First-principles data

P on the Ge site (site 7 of 7) in Ge₇Si₅C₂ in R3m (14.3% P) was studied in LDA, where its density of states within about 0.4 eV of the Fermi level equals 0.148 states/eV per atom. A 2D sheet of MoTlOCl₄ in C2 (1 layer) was studied in MS-PBEl, where its largest spin moment on one atom equals 0.829 μB. Neutral Rh on the Ag site in Ag₂RhCl₆ in R-3 (36-atom cell) was studied in r²SCAN, where its density of states within about 0.4 eV of the Fermi level equals 0.603 states/eV per atom. Within SOGGA, neutral Ga on the Zn site (site 2 of 2) in Zn₃GaO₄ in I-42m (32-atom cell, from the pure elements) (remark: doubtful: it includes the strain energy of another functional's geometry) is found to have a defect formation energy of 0.9 eV. Within r²SCAN, Rh₁₂CoNi₃ in P4/mmm is found to have an energy of formation of 0.0 eV/atom. AgHg₂AlSe₄(100) surface in I-42m (9.0 Å film) was studied in HSE06, where its calculated smallest direct gap equals 2.126 eV. MgPtPdGe(110) surface in F-43m (4.4 Å film) was studied in HSE06, where its work function equals 3.9 eV. Within vdW-DF-C09, Cr substituting for Fe (site 4 of 5) in MnFe5CoNi5 in P4mm (20% Cr) is found to have a density of states within about 0.4 eV of the Fermi level of 1.038 states/eV per atom, a spin polarisation near the Fermi level of -6.07 %, a net spin moment of the cell of 12.86 μB and a largest spin moment on one atom of 2.485 μB.